First-principles data

DFT (r2SCAN) run on amorphous InGaZnO4, O atom (bonded to 1 In, 1 Ga and 1 Zn; 2.87 Å from the defect) at an O vacancy (charge 0; the missing O was bonded to 1 Ga and 2 Zn; nearest metals Ga at 1.5 Å, Zn at 1.5 Å, Zn at 2.2 Å, Ga at 3.2 Å and Ga at 3.6 Å) (remark: not checked against measurements; a learned potential made the glass; with the core hole its sign may differ) finished: O 1s binding energy shift in the initial-state approximation, relative to the O mean in the pristine film = -0.06 eV, initial-state ΔBE(O 1s) vs. the same atom without the defect = 0.28 eV